DFT results

Formula, System, Theory, Remark, Result
Cu self-diffusion along the coincidence interface of Cu(111) with Ti(0001), "matched at 4:3 surface cells, rotated by 30°, Ti strained by -0.6% and -0.6%", r²SCAN, "this method missed its lab check; an idealized interface; metastable, as the host can rebuild around the defect", formation energy of the Cu vacancy 1.15 eV
Cu self-diffusion along the Σ9 (111)/(-1-15)[1-10] asymmetric tilt grain boundary in fcc Cu, -, PBEsol, the same calculation in r2SCAN missed its lab check, formation energy of the Cu vacancy 0.83 eV; formation energy of the Cu self-interstitial 1.23 eV
Cu self-diffusion along the coincidence interface of Cu(111) with bcc Ta(110), "14:10 surface unit cells, twist angle 10.2°, in-plane strain in Ta of 3.1% and -2.7%", PBEsol, the same calculation in r2SCAN missed its lab check; an idealized interface, formation energy of the Cu vacancy 0.57 eV; formation energy of the Cu self-interstitial 1.73 eV
Cu self-diffusion along the coincidence interface of Cu(111) with O-terminated α-quartz SiO2(0001), "4:1 lattice match, 0° rotation, strains of 2.8% and 2.8% in SiO2", r²SCAN, this method missed its lab check; an idealized interface, formation energy of the Cu vacancy 0.25 eV; formation energy of the Cu self-interstitial 0.54 eV
Cu self-diffusion along the coincidence interface of Cu(111) with Si-terminated 3C-SiC(111), "13:9 lattice match, 13.9° rotation, strains of -1.4% and -1.4% in SiC", RPBE, the same calculation in r2SCAN missed its lab check; an idealized interface, formation energy of the Cu vacancy 0.87 eV; formation energy of the Cu self-interstitial 1.83 eV